Task: estimate the r2SCAN+rVV10 result for Ru lattice-matched in-plane to an Re(0001) substrate.
Answer: lattice mismatch strain with respect to the film's own hcp (0001) (positive for a film in tension) 2.0 %

Q: What does PBEsol give for the band of the bend of CH bonded to two C and Hf (the 4th highest in wavenumber of 5 such; 6 modes per cell) at the reacting site after the step O-H* + Hf(MeCp)2Me(OMe) → O-Hf(MeCp)2(OMe)* + CH4 on α-cristobalite SiO₂(101) slab bearing 4.9 single silanols (≡Si-OH) per square nanometer of surface (1.6 nm² cell) (remark: not checked against measurements; the product may have lower forms)?
A: The IR intensity per cell with the field normal to the surface is 53 km/mol.

Q: What does r2SCAN-D4/SMD//B3LYP-D4 with no outer waters give for the aqueous conversion of [Ge(OH)(H2O)3]⁺ (seesaw, singlet) to [Ge(OH)(H2O)2]⁺ (trigonal pyramidal, singlet) (balanced by liquid water) (remark: not checked against measurements)?
A: The Gibbs energy change under standard-state conditions at 25 °C is -4.6 kJ/mol.

Q: What does ωB97X-D3(BJ) give for gaseous Ru(EtCp)2⁺ (doublet, cation of: bis(ethylcyclopentadienyl)ruthenium)?
A: The net atomic charge of ruthenium in the Hirshfeld scheme is 0.49 e, the Hirshfeld charge on each ethylcyclopentadienyl ligand is 0.26 e, the spin population (Hirshfeld) of the ruthenium atom is 0.91 and the Hirshfeld spin population on each ethylcyclopentadienyl ligand is 0.05.

Q: What does r2SCAN give for I in Immm, no. 71 (r2SCAN structure, axes a < b < c) (remark: without dispersion, so weakly bound layers or chains may lie too far apart; the lattice has imaginary phonons at 295 K in one or more functionals)?
A: The Sharvin conductance per unit area through the (111) plane is 0.608 ×10¹⁵ S/m².

Q: What does PBEsol (partly with r2SCAN force constants) + T-matrix and Boltzmann transport give for an Al-on-Hf substitution in monoclinic HfO₂ (charge -1, no free-carrier scattering, 1e20 defects/cm³, averaged over directions) (remark: the same calculation in r2SCAN missed its lab check on dopants that give free carriers; the host's anharmonic force constants fit less well than usual)?
A: The κL (300 K, defect mass perturbation only) is 12.3 W/(m K).

Q: What does rev-vdW-DF2 give for breakdown of Co(CO)₂(NO) already adsorbed on cobalt (0001) into Co(CO)(NO)* and CO* (remark: this method puts whole depositions too far uphill; a ligand is bound by another atom than usual)?
A: The reaction energy for separately adsorbed reactants and products is -0.32 eV.

Task: estimate the r2SCAN+rVV10//rev-vdW-DF2 result for dissociation of adsorbed SiCl₂CH₂CHCH₂ into SiClCH₂CHCH₂* and Cl* on Si-terminated NiSi₂(111) (remark: the same calculation in rev-vdW-DF2 missed its lab check).
Answer: energy barrier for the surface reaction from the adsorbed initial state 0.71 eV

Q: What does PBEsol give for an interstitial H atom in B1 TiC (in the lowest form on its migration path) (remark: a doubtful electronic state; not checked against measurements)?
A: The minimum principal component of the elastic dipole tensor (positive = expansive) is 2.0 eV, the middle principal value of the elastic dipole tensor Pij (positive = expands the crystal) is 5.3 eV and the highest principal component of the elastic dipole tensor, P_max (positive for expansion of the host) is 5.3 eV.

Task: estimate the RPBE//rev-vdW-DF2 result for SiCl2 adsorbed on Rh(111) precovered with 7.9 CO per nm² (1.01 nm² cell) (remark: the same calculation in rev-vdW-DF2 missed its lab check on clean surfaces).
Answer: adsorption energy E_ads (negative = bound) -1.42 eV and E_ads − E_ads(clean surface), positive if weaker 1.11 eV

Q: What does one-shot HSE06 on r2SCAN+rVV10 orbitals and geometries give for a substrate-free Hf₀.₅Zr₀.₅O₂ film with a thickness of 8 cation layers, cut parallel to the (101) plane of the polar Pca21 crystal (polar axis c, Hf and Zr in alternate planes, at -1.5% biaxial strain, with 1 × (OH⁻ added on the positive face and H⁺ added on the negative face) per 36 Å² cell) (remark: not checked against measurements; sensitive to the arrangement of H; the k-mesh can miss a band edge)?
A: The ionisation energy EI on the P+ side is 6.96 eV, the ionisation energy I of the surface with negative bound charge is 6.92 eV, the EA (positive polar face) is 1.48 eV, the P− surface electron affinity is 1.44 eV and the calculated E_gap (counting any surface states) is 5.5 eV.

Q: What does r2SCAN give for an excess boron atom in a-MoN (in one cell, at the most stable site, with nearby atoms N 1.46, N 1.50, Mo 2.30, Mo 2.41, Mo 2.48, Mo 2.51, Mo 2.56, Mo 2.61 Å away) (remark: a learned potential made the glass)?
A: The Bader charge on B is 1.02 e, the approximate V̄_B per atom is 1.4 Å3 and the largest single-atom displacement in the host matrix (species: N) is 0.35 Å.

Task: estimate the LC-ωPBE-D3(BJ)/SMD//B3LYP-D4 result for the attack of OH⁻, accompanied by N(CH₃)₄⁺, that cleaves the Si–O bond of Si(OSiH₃)₂(OH)-OSiH₃ (a molecular model of SiO₂) in water (3 further explicit waters, etchant at 1 mol/L, its parts already together, associative path) (remark: this method missed its lab check).
Answer: activation free energy at 25 °C (largest rise from the reactants or any earlier minimum) 66.2 kJ/mol and log10 of the Eyring rate constant per bond (s⁻¹) at 25 °C and 1 M preassociated etchant 1.2

Q: What does rev-vdW-DF2 give for the reaction 20 CuAl2(s) + [Al(N(CH3)2)3]2(g) → 4 Al4C3(s) + 20 CuAl(s) + 6 AlN(s) + 18 H2(g) (remark: this method missed its lab check, putting depositions too far uphill)?
A: The reaction energy (electronic) is -13.67 eV, the reaction free energy at 200 °C with each gas at 1 bar is -25.61 eV, the reaction free energy at 300 °C with each gas at 1 bar is -27.24 eV and the reaction free energy at 400 °C with each gas at 1 bar is -28.90 eV.

Task: estimate the PBEsol result for TaPtTe₅ in Cmcm, no. 63 (r2SCAN structure, axes a < b < c) (remark: without dispersion, so weakly bound layers or chains may lie too far apart).
Answer: resistivity–mean free path product for transport along a, constant-λ approximation 24.1 ×10⁻¹⁶ Ω m², (ρ₀λ)_b, constant mean free path 404 ×10⁻¹⁶ Ω m², c-axis ρ₀λ figure of merit in the constant-mean-free-path approximation 33.2 ×10⁻¹⁶ Ω m² and product of bulk resistivity and electron mean free path ρ0λ (constant λ, conductivity averaged over directions) 40.5 ×10⁻¹⁶ Ω m²

Task: estimate the RPBE//rev-vdW-DF2 result for CH₂CH on the (111) surface of iridium precovered with 3.9 CH₃C species per nm² (1.03 nm² cell) (remark: the same calculation in rev-vdW-DF2 missed its lab check on clean surfaces; an adsorbed state may be short-lived).
Answer: E_ads − E_ads(clean surface), positive if weaker 0.39 eV